Formula	Symmetry	Method	Formation energy [eV per atom]
ZrVC2	R-3m, #166	DFT-r2SCAN	-0.72
Ga3Al3AsSb5	Cm, #8	DFT (LDA)	-0.15
Na4SiGeSO5	Cm	SevenNet-l3i5 (machine-learned potential)	-1.81
LaTaO4	C2/m	DFT-PBEsol	-3.22